Computed values

| formula | space group | system | measured | theory | remark | result |
|---|---|---|---|---|---|---|
| B2 RuAl | Pm-3m | +0.8% biaxial strain in the (110) plane | - | HSE06 | - | mean density of states in a window of roughly ±0.2 eV centred on EF 0.633 states/eV per atom; avg. Fermi velocity vF 6.680 10⁵ m/s; strain energy per atom 2.336 meV atom⁻¹; mean in-plane normal stress in the tension-positive convention 3.433 GPa |
| ZrNb2N | P4/nmm | - | - | r2SCAN | - | mean density of states in a window of roughly ±0.2 eV centred on EF 0.680 states/eV per atom; Hill-averaged shear modulus GH 68.19 GPa; E_Hill 183.6 GPa; second-order elastic constant C11 287.0 GPa; second-order elastic constant C12 150.5 GPa; second-order elastic constant C13 145.7 GPa |
| orthorhombic Ti2SiGe | No. 47 | +3% shear, axes [001] and [100] | - | LAK | - | mean density of states in a window of roughly ±0.2 eV centred on EF 0.522 states/eV per atom; avg. Fermi velocity vF 3.968 10⁵ m/s; strain energy per atom 2.958 meV atom⁻¹; shearing stress 1.989 GPa |
| trigonal HgSiSe | No. 156 | under an applied pressure of 1 GPa | - | LDA | - | mean density of states in a window of roughly ±0.2 eV centred on EF 0.282 states/eV per atom; avg. Fermi velocity vF 7.286 10⁵ m/s |
| rhombohedral MoSTe | No. 166 | - | - | r2SCAN+rVV10 | - | mean density of states in a window of roughly ±0.2 eV centred on EF 0.247 states/eV per atom |
| Fe3Al | I4/mmm | -3% biaxial strain in the (001) plane | unstrained Fe3Al (Fm-3m): ordered moment 1.46 μB (for Fe, Fe II site, average) | r2SCAN | - | mean density of states in a window of roughly ±0.2 eV centred on EF 0.685 states/eV per atom; DOS spin polarization near EF -40.79 %; largest local magnetic moment (spin contribution) 2.574 μB |
| monoclinic NiAl2 | No. 12 | (100) in-plane biaxial strain of +1.5% | - | PBEsol | - | mean density of states in a window of roughly ±0.2 eV centred on EF 0.414 states/eV per atom; strain energy per atom 4.092 meV atom⁻¹; mean in-plane normal stress in the tension-positive convention 3.298 GPa |
| V4Fe5Al | P4/mmm | - | - | r2SCAN | doubtful: the cells may be in different spin or electronic states, so their differences needn't come from the stated change | mean density of states in a window of roughly ±0.2 eV centred on EF 0.642 states/eV per atom; DOS spin polarization near EF 38.15 %; largest local magnetic moment (spin contribution) 2.272 μB |